DFT results

compound, space group, system, method, result
(010) orthorhombic Pd2B surface, "Pnnm, #58", 12.7 Å thick film, DFT (PBEsol), surface energy γ 1.86 J m⁻²
Na3Sr2CaSb2Bi, Amm2, -, vdW-DF2, calculated energy gap 0.85 eV